formula; case; method; remark; result
(2×1)-reconstructed Si(100) carrying one Br on every dimer atom; "etch step Br2(g) → Br (held as an anion, near the surface but with no covalent bond to it) + Br (on its neighbour Si and the site's own Si), with the surface's Si-Si (the named bond) parted (the first reaction of Br2 near the Si-Si back bond of (*Si)2SiBr2; once the site has reacted with 1 Br2), 1.18 nm^2 surface supercell"; RPBE//r²SCAN+rVV10; "r2SCAN+rVV10 missed its lab check on barriers; another bond may react more easily; includes the strain of a crowded layer; one ligand starts as a bridge to another atom"; "E(TS) − E(adsorbed state) 2.19 eV; transition-state energy relative to the separated reactants 2.25 eV; transition-state energy relative to the final state, E_TS − E_FS 0.26 eV; overall barrier height, max(E_j − E_i) for state j after state i 2.25 eV"
amorphous SiO2 with 4.1 OH per nm²; "reaction O-Si(SiCl3)Cl2* + H2O → O-Si(SiCl3)Cl(OH)* + HCl (co-reactant's ligand exchange; following O-H* + Si2Cl6 → O-Si(SiCl3)Cl2* + HCl; the grafted Si is bonded to one O of the surface; SiCl3 = trichlorosilyl), 1.45 nm² cell"; rev-vdW-DF2//r²SCAN+rVV10; "r2SCAN+rVV10 missed its lab check on barriers; a higher saddle may lie on the way; one patch of a glass that a learned potential made"; "barrier height referenced to the adsorbed state 0.58 eV; transition-state energy relative to the separated reactants 0.08 eV; reverse barrier from the adsorbed products 0.57 eV"
clean 2×1 surface of pseudomorphic Si0.5Ge0.5(001) with the Si in-plane lattice parameter (in-plane strain −2.0%); reaction SiH4(g) → SiH3* + H* (dissociative adsorption) at the two atoms of one dimer (bare Ge and bare Ge), periodic surface cell, 2.36 nm²; r²SCAN+rVV10; "this method missed its lab check on barriers; one random arrangement of the alloy"; "barrier height referenced to the adsorbed state 0.59 eV; transition-state energy relative to the separated reactants 0.25 eV; reverse barrier height E_b,rev 1.78 eV; overall kinetic barrier (largest cumulative energy climb between any state and a later one) 0.59 eV"